DFT results

| Crystal | Space group | Case | Method | Remark | Result | experimental value |
|---|---|---|---|---|---|---|
| Sm3Cu3Sb4 | I-43d | - | HSE06 hybrid DFT | 4f levels left out | calculated minimum direct band gap 0.59 eV; calculated SOC-corrected band gap 0.40 eV; calculated minimum vertical band gap in the presence of SOC 0.52 eV | - |
| perovskite NaUO3 | - | - | r2SCAN+U | - | elastic shear modulus 58.3 GPa; ν 0.24; ρ_calc 7.27 g/cm3; bulk modulus B 91.8 GPa; universal elastic anisotropy index 0.53; Pugh's ratio B/G 1.58 | density = 7.2 g/cm³ (orthorhombic CaTiO3 type, X-ray density, X-ray powder diffraction) |
| monoclinic K3VF6 | C2/m | - | r2SCAN+U shifted to the HSE06 gap | - | long-wavelength refractive index 1.42; ε∞ 2.03; index of refraction n for 589 nm light 1.43; birefringence in the long-wavelength limit 0.004; double refraction for 589 nm light 0.004; νd 85 | - |
| monoclinic Ba2In2Sb3 | C2/m | - | r2SCAN+rVV10 | - | occupied Sb 5s band centre relative to EF -9.09 eV; antimony 5p occupation number per atom 4.1; occupied Sb 5p band centre relative to EF -2.35 eV | - |
| triclinic PaICl6 | P-1 | - | r2SCAN+rVV10 shifted to the HSE06 gap | - | refractive index at 589 nm at 40° to the c axis 1.84; index of refraction at 589 nm along a principal axis tilted 39° from b 1.90; 589 nm refractive index along an indicatrix axis inclined at 51° to a 2.29 | - |
| Ta5W | Cmmm | - | r2SCAN meta-GGA | metallic, and in good metals electrons carry most of the heat | Wiedemann–Franz electronic thermal conductivity at 300 K 45 W/m-K; Pugh's ratio B/G 3.18; P-wave velocity VP 4.25 km/s; shear sound velocity 2.00 km/s; Debye-averaged speed of sound 2.25 km/s; θ_Debye 258 K; minimum lattice contribution to the thermal conductivity 0.68 W/m-K | - |
| CuSbSe2 | Pm | 121Sb Mössbauer spectrum | r2SCAN+rVV10 | - | Sb isomer shift relative to InSb -4.85 mm/s; nuclear quadrupole coupling constant of antimony 9.10 mm/s; EFG tensor eigenvalue Vzz for Sb -20.8 ×10²¹ V/m²; EFG asymmetry (Sb) 0.25 | - |
| K8As2Te | Immm | - | r2SCAN+rVV10 | - | distance between the nearest potassium and arsenic atoms 3.37 Å; shortest K–K bond length 3.40 Å; distance between the nearest potassium and tellurium atoms 3.52 Å | - |
| triclinic CsSb2S4 | P-1 | - | r2SCAN+rVV10 | - | calculated minimum vertical band gap in the presence of SOC 1.82 eV | - |
| rhombohedral BaLaSe2 | R-3m | - | r2SCAN+rVV10 | - | ρλ product along the least favorable axis 22.1 ×10⁻¹⁶ Ω m² | - |
| rhombohedral SiI3 | R-3 | - | r2SCAN+rVV10 | - | bulk modulus B 9 GPa | - |
| La3Ir2Pt2Si4 | Immm | - | r2SCAN meta-GGA | - | average net Bader charge per La atom 1.62 e; average net Bader charge per Ir atom -1.39 e; average net Bader charge per Pt atom -1.61 e; average net Bader charge per Si atom 0.28 e | - |
| trigonal ZnRhPuO6 | P-31c | - | r2SCAN meta-GGA | - | formation energy -1.77 eV/atom | - |
| trigonal LiTiTe2 | P-3m1 | - | r2SCAN meta-GGA | - | volume-normalised absorption cross-section of a small spherical particle in water over 400–700 nm 9.8 μm²/μm³; volume-normalised absorption cross-section of a small spherical particle in water over 700–1350 nm 6.8 μm²/μm³ | - |
| hexagonal SrCa5Mg3 | P6_3/mcm | - | r2SCAN meta-GGA | - | spectral position of the reflectivity minimum 390 nm; R_min at the reflectivity dip 43 % | - |
| orthorhombic Mg6IrBi2 | Immm | - | r2SCAN+rVV10 | - | spectral reflectance R(λ) at 450 nm 52 %; spectral reflectance R(λ) at 550 nm 40 %; spectral reflectance R(λ) at 633 nm 30 %; spectral reflectance R(λ) at 650 nm 29 % | - |